First-principles data

At the r²SCAN+rVV10 with HSE06 band edges level, a vertical Sb2Te3/MoS2 heterostructure of monolayers shows a ΔE_c (Sb2Te3 relative to MoS2) of -0.380 eV.
According to r²SCAN+rVV10 with HSE06 band edges, MgI2 on PdS2 has a ΔE_c (MgI2 relative to PdS2) of 1.46 eV.